DFT results

* Cu2HfO5 [P1, no. 1]: r2SCAN mass per unit volume 6.80 g/cm3, E_compound − E_competing phases 74 meV atom⁻¹, cohesive energy 5.29 eV per atom, total DOS at the Fermi energy 0.06 per eV per atom
* YMn2AlC [Cmcm, no. 63]: PBEsol mass per unit volume 5.67 g/cm3, E_compound − E_competing phases 140 meV atom⁻¹, total DOS at the Fermi energy 0.72 per eV per atom